According to RPBE//rev-vdW-DF2, Ru(acac)2(CO)<sub>2</sub>* → Ru(acac)2(CO)* + CO* on O-modified Ru(0001) (O coverage 7.5 nm⁻²) (1.59 nm² cell, acac: acetylacetonate) (remark: any barrier to entering the layer is left out) has an energy of the activated complex relative to the reactant in the gas phase of 2.16 eV.
At the RPBE//rev-vdW-DF2 level, H loss from adsorbed NH<sub>3</sub> to give NH<sub>2</sub>* and H* on Rh(211) after preadsorption of 1.7 C5H5 per nm² (1.78 nm² surface supercell) (remark: the search may have missed a lower arrangement of the layer; any barrier to entering the layer is left out) shows an energy of the activated complex relative to the reactant in the gas phase of 0.43 eV.
At the RPBE//rev-vdW-DF2 level, the elementary step Ir(acac)(CO)<sub>2</sub>* → Ir(CH<sub>3</sub>C(O)CC(CH<sub>3</sub>)O)(CO)<sub>2</sub>* + H* on CO-precovered Ir(211) (7.7 CO/nm²) (1.82 nm² cell, acac: acetylacetonate) (remark: the barrier may be far too high, as the path may not begin at the reactant's lowest pose) shows an energy of the activated complex relative to the reactant in the gas phase of 2.58 eV and a change in apparent activation energy relative to the clean surface, both measured from the gas phase of 3.62 eV.
According to r²SCAN+rVV10//rev-vdW-DF2, the reaction MoH2Cp2* → MoH2(Cp)* + (Cp)* on Mo(110) precovered with 10.3 CO per nm² (1.75 nm² cell) (remark: the same calculation in rev-vdW-DF2 missed its lab check on clean surfaces' barriers; the saddle has no imaginary mode on a rigid slab; any barrier to entering the layer is left out) has an energy of the activated complex relative to the reactant in the gas phase of -2.30 eV.